{"formula": "Ca₂Nb₂O₇", "sg": "Fd3̄m", "case": "Nb 3d core-level photoemission, reference: niobium, in space group 229", "xc": "r2SCAN", "binding energy relative to the valence band maximum [eV]": 206.04, "XPS binding energy shift [eV]": 3.74, "initial-state BE shift [eV]": 2.11, "screening contribution to ΔEB [eV]": 1.63}
{"formula": "Ba4Sb2O", "sg": "I4mm", "xc": "r2SCAN+rVV10 and r2SCAN", "single-crystal elastic constant C11 [GPa]": 71.0, "single-crystal elastic constant C12 [GPa]": 22.9, "single-crystal elastic constant C13 [GPa]": 22.7, "single-crystal elastic constant C33 [GPa]": 56.7, "single-crystal elastic constant C44 [GPa]": 18.4, "single-crystal elastic constant C66 [GPa]": 26.8}
{"formula": "double perovskite Ca₂CoO₆Re", "xc": "PBEsol+U", "frequency of the highest polar LO mode [cm-1]": 706}
{"formula": "SrRu2O6", "sg": "P63/mcm", "case": "at 600 K", "xc": "r2SCAN", "frequency at which the normalised accumulated lattice thermal conductivity for 100 nm crystallites reaches 50% [cm-1]": 78, "frequency at which the normalised accumulated lattice thermal conductivity for 100 nm crystallites reaches 90% [cm-1]": 283}
{"formula": "InSeTeY", "sg": "R3m", "xc": "r2SCAN+rVV10", "max. phonon frequency [cm-1]": 212, "highest LO phonon frequency at Γ [cm-1]": 211, "average phonon frequency ⟨ω⟩ [cm-1]": 101, "Debye characteristic temperature from the first moment of the phonon spectrum [K]": 194, "largest gap in the vibrational density of states (VDOS) [cm-1]": 10, "ZPE [meV atom⁻¹]": 18.8}
{"formula": "GeSiTe₃", "sg": "P3̄1m", "xc": "r2SCAN+rVV10", "phonon contribution to the Helmholtz free energy (T = 50 K) [meV atom⁻¹]": 25, "phonon contribution to the Helmholtz free energy (T = 100 K) [meV atom⁻¹]": 19, "phonon contribution to the Helmholtz free energy (T = 200 K) [meV atom⁻¹]": -8, "phonon contribution to the Helmholtz free energy (T = 298 K) [meV atom⁻¹]": -45, "phonon contribution to the Helmholtz free energy (T = 600 K) [meV atom⁻¹]": -203, "phonon contribution to the Helmholtz free energy (T = 1000 K) [meV atom⁻¹]": -472}
{"formula": "Ag₂GaInTe₄", "sg": "I4̄2m", "case": "electrons in the conduction band", "xc": "HSE06+SOC", "Seebeck coefficient S at T = 300 K and doping concentration 1e+18 cm⁻³ [μV K⁻¹]": -173, "Seebeck coefficient S at T = 300 K and doping concentration 1e+19 cm⁻³ [μV K⁻¹]": -73, "Seebeck coefficient S at T = 300 K and doping concentration 1e+20 cm⁻³ [μV K⁻¹]": -52}
{"formula": "FO₁₂Se₄Y₃", "sg": "P6₃", "xc": "r2SCAN", "heat capacity per unit mass at constant volume and 298 K [kJ/(kg K)]": 0.484}
{"formula": "AgAsCa", "sg": "Pnma", "xc": "r2SCAN", "rms vibrational amplitude of calcium along a single axis at T = 298 K [Å]": 0.095, "rms vibrational amplitude of silver along a single axis at T = 298 K [Å]": 0.120, "rms vibrational amplitude of arsenic along a single axis at T = 298 K [Å]": 0.088}
{"formula": "AlO₃V", "sg": "P1̄", "xc": "r2SCAN+U", "phonon contribution to the Helmholtz free energy (T = 50 K) [meV atom⁻¹]": 81, "phonon contribution to the Helmholtz free energy (T = 100 K) [meV atom⁻¹]": 81, "phonon contribution to the Helmholtz free energy (T = 200 K) [meV atom⁻¹]": 76, "phonon contribution to the Helmholtz free energy (T = 298 K) [meV atom⁻¹]": 66, "phonon contribution to the Helmholtz free energy (T = 600 K) [meV atom⁻¹]": 1, "phonon contribution to the Helmholtz free energy (T = 1000 K) [meV atom⁻¹]": -138}
{"formula": "O₃PtZn", "sg": "R3̄", "case": "at a temperature of 600 K", "xc": "r2SCAN", "a-axis phonon thermal conductivity κph [W/(m·K)]": 6.5, "lattice contribution to the b-axis thermal conductivity [W/(m·K)]": 6.5, "κ_lat (c axis) [W/(m·K)]": 3.6}
{"formula": "CdSe₅Zn₄", "sg": "R3m", "case": "holes in the valence band", "xc": "HSE06+SOC", "Seebeck coefficient S at T = 300 K and doping concentration 1e+18 cm⁻³ [μV K⁻¹]": 434, "Seebeck coefficient S at T = 300 K and doping concentration 1e+19 cm⁻³ [μV K⁻¹]": 238, "Seebeck coefficient S at T = 300 K and doping concentration 1e+20 cm⁻³ [μV K⁻¹]": 72, "Seebeck coefficient S at T = 300 K and doping concentration 1e+21 cm⁻³ [μV K⁻¹]": 29}
{"formula": "CdTe₂Zn", "sg": "I4̄2d", "xc": "r2SCAN+rVV10", "frequency-pressure slope of the highest phonon mode [cm-1/GPa]": 7.9, "mode Grüneisen parameter γ(ω_max)": 2.06, "lowest mode Grüneisen parameter γi, excluding modes below 50 cm-1": -0.7, "bulk modulus [GPa]": 47}
{"formula": "PtS", "sg": "P4₂/m", "xc": "r2SCAN", "mean Pt on-site force constant [N/m]": 237, "mean S on-site force constant [N/m]": 253}
{"formula": "Mg₆O₈Zr", "sg": "Fm3̄m", "case": "at a temperature of 300 K", "xc": "r2SCAN", "median mean free path of heat-carrying phonons [nm]": 51, "thermal-conductivity-weighted median phonon group velocity [km s⁻¹]": 5.0, "median τph (heat carriers) [ps]": 7.9}
{"formula": "BaYGe4N7", "sg": "P63mc", "case": "electrons", "xc": "r2SCAN+SOC", "Seebeck coefficient S at T = 300 K and doping concentration 1e+18 cm⁻³ [μV K⁻¹]": -322, "Seebeck coefficient S at T = 300 K and doping concentration 1e+19 cm⁻³ [μV K⁻¹]": -143, "Seebeck coefficient S at T = 300 K and doping concentration 1e+20 cm⁻³ [μV K⁻¹]": -39}
{"formula": "Ag₂In₂Se₃Te", "sg": "C2", "xc": "r2SCAN", "temperature coefficient of the valence band edge at 300 K (fixed lattice) [meV/K]": -0.10, "VBM ZPR (fixed lattice) [meV]": 12, "valence band edge shift at 300 K (fixed lattice) [meV]": -21}
{"formula": "AgF₆MgY", "sg": "P4₂nm", "xc": "r2SCAN", "remark": "signs depend on the cell's orientation", "SHG tensor component d33 [pm/V]": -0.20, "SHG tensor component d31 [pm/V]": 0.01}
{"formula": "CaIn₄O₈Sr", "sg": "R3m", "xc": "r2SCAN", "rms vibrational amplitude of strontium along a single axis at T = 298 K [Å]": 0.088, "rms vibrational amplitude of calcium along a single axis at T = 298 K [Å]": 0.086, "rms vibrational amplitude of indium along a single axis at T = 298 K [Å]": 0.078, "rms vibrational amplitude of oxygen along a single axis at T = 298 K [Å]": 0.089}
{"formula": "Bi2(SeO3)2(SeO4)", "sg": "C2/c", "xc": "r2SCAN", "phonon contribution to the Helmholtz free energy (T = 50 K) [meV atom⁻¹]": 63, "phonon contribution to the Helmholtz free energy (T = 100 K) [meV atom⁻¹]": 60, "phonon contribution to the Helmholtz free energy (T = 200 K) [meV atom⁻¹]": 46, "phonon contribution to the Helmholtz free energy (T = 298 K) [meV atom⁻¹]": 24, "phonon contribution to the Helmholtz free energy (T = 600 K) [meV atom⁻¹]": -79, "phonon contribution to the Helmholtz free energy (T = 1000 K) [meV atom⁻¹]": -272}
{"formula": "BiCaClO₂", "sg": "P2₁/m", "case": "at a temperature of 600 K", "xc": "r2SCAN", "a-axis phonon thermal conductivity κph [W/(m·K)]": 0.86, "lattice contribution to the b-axis thermal conductivity [W/(m·K)]": 2.6, "κ_lat (c axis) [W/(m·K)]": 1.6}
{"formula": "Al₆Ca₄CrO₁₆", "sg": "I4̄", "xc": "r2SCAN", "ε∞": 2.66, "ε_ion": 5.33, "refractive index": 1.63, "double refraction": 0.003, "normal-incidence reflectance below the band gap": 0.057, "electronic contribution to the polarizability [Å³ per formula unit]": 34.0}
{"formula": "BiFeSbO6", "sg": "P312", "xc": "r2SCAN+U", "volume per atom [A^3/atom]": 13}
{"formula": "Ag₂GaInO₄", "sg": "P3̄m1", "xc": "r2SCAN", "nearest-neighbour bond length d(Ga–O) [Å]": 2.04, "nearest-neighbour bond length d(Ag–O) [Å]": 2.09, "nearest-neighbour bond length d(In–O) [Å]": 2.14}